[DFT (LDA)] LaSF (space group P-6m2), (11-20) surface, 4.1 Å film: ionization potential = 7.0 eV
[TASK] HfPt5Al (space group P4/mmm): density of states within about 0.4 eV of the Fermi level = 0.298 states/eV per atom
[DFT (PBEsol)] La2Pd3ZnSn4 (space group C222), substitutional Ag on the Pd site (AgPd) (5-fold site), 1 of 9 replaced: density of states within about 0.4 eV of the Fermi level = 0.439 states/eV per atom
[DFT (PBEsol)] CuCd2InS4 (space group I-42m): energy of formation = -0.6 eV per atom
[B1WC] KGaH (space group C2/m), substitutional Ba on the K site (BaK), 1 of 24 replaced: net spin moment of the cell = 1 μB, largest spin moment on one atom = 0.023 μB
[DFT (LDA)] SrRh6Sb3As (space group P-6m2): density of states within about 0.4 eV of the Fermi level = 0.479 states/eV per atom
[TASK] BeZnS2(110) (space group Pmn21), 9.7 Å thick film: electron affinity = 2.5 eV
[DFT (r2SCAN)] LiMgPdSn-type TiFeCoSn(110), 4.2 Å thick film (remark: doubtful): net moment = 0.6 μB per atom
[DFT (r2SCAN)] Pt8Sb(100) (space group I4/mmm), 8.4 Å thick film: work function = 5.2 eV
[PBEsol+D3(BJ)] In5AlN5As (space group P1): density of states within about 0.4 eV of the Fermi level = 0.072 states/eV per atom
[rev-vdW-DF2] PtTe (space group R-3m), substitutional Sn on the Te site (SnTe), 1 of 14 replaced: density of states within about 0.4 eV of the Fermi level = 0.454 states/eV per atom
[DFT (PBEsol)] Zn5In2Te6Se2 (space group Cm): volume = 29 Å³ per atom
[DFT (LDA)] Ta7Nb(100) (space group I4/mmm), 9.3 Å thick film (remark: doubtful): density of states within about 0.2 eV of the Fermi level = 1.417 states/eV per atom
[HISS] SrN(001) (space group C2/m), 6.6 Å thick film (remark: doubtful): electron affinity = 1.4 eV
[r2SCAN+SOC] CaHSBr (space group P63mc), (11-20) surface, 10.8 Å film: ionization potential = 6.4 eV
[AM05] Pt6AuGa (space group P4/mmm), neutral missing Pt atom (VPt) (next to 4 Au and 8 Pt), supercell of 32 atoms: density of states within about 0.4 eV of the Fermi level = 0.891 states/eV per atom
[DFT (PBEsol)] NbAu4(001) (space group I4/mmm), 10.2 Å thick film: work function = 5.1 eV
[optB88-vdW] Ta3NbNi4Pt4 (space group Pmm2): density of states within about 0.4 eV of the Fermi level = 0.649 states/eV per atom
[DFT (PBEsol)] NaLaSe2(11-20) (space group R-3m), 13.0 Å thick film: electron affinity = 2.7 eV
[DFT (r2SCAN)] In7P5Sb2 (space group P1): lattice constant a = 4.308 Å, lattice constant b = 7.440 Å, lattice constant c = 12.92 Å
[mBEEF] Hf2AlB6 (space group P6/mmm), (10-10) surface, 4.6 Å film: calculated band gap = 0.0 eV
[HSE06+D3(BJ)] TaZrS4 (space group P2/m): density of states within about 0.4 eV of the Fermi level = 0.304 states/eV per atom
[HISS] V3C(100) (space group Pmmn), 4.1 Å thick film (remark: doubtful: it includes the strain energy of another functional's geometry): surface energy = 2.6 J/m²
[MACE-MPA-0 (machine-learned potential)] ThCuAsO (space group P4/nmm), (100) surface, 3.9 Å film: surface energy = 0.9 J/m²
[WC] Hf2TiCrN4 (space group I-4m2), (100) surface, 10.9 Å film (remark: doubtful: it includes the strain energy of another functional's geometry): surface energy = 1.6 J/m²
[MACE-MPA-0 (machine-learned potential)] Cr2Pt6B (space group Fm-3m): longitudinal speed of sound in a polycrystal = 4.224 km/s, transverse speed of sound in a polycrystal = 1.812 km/s, elastic Debye temperature = 248.7 K
[HISS+SOC] MgLa2N2(100) (space group I4/mmm), 9.3 Å thick film: density of states within about 0.2 eV of the Fermi level = 0.321 states/eV per atom
[PBEsol+DMFT] TiS3 (space group Cmcm), 2D form, thickness of 2 layers: largest lasting moment of a d shell in the paramagnet = 0.036 μB, largest instantaneous moment of a d shell = 1.487 μB
[HISS] Ti4MoN4(101) (space group I4/m), 10.7 Å thick film: work function = 2.9 eV
[HSE12s] Ti3Ir2Ge3 (space group P-62m), substitutional Al on the Ge site (AlGe), 1 of 9 replaced: density of states within about 0.4 eV of the Fermi level = 0.459 states/eV per atom
[hybrid DFT (HSE06)] ScBiSe3 (space group P21/m): calculated smallest direct gap = 1.784 eV
[sX-LDA] KNbO3 (space group Pm), substitutional Rh on the Nb site (RhNb), 1 of 6 replaced (remark: doubtful): calculated widest gap near the Fermi level = 1.542 eV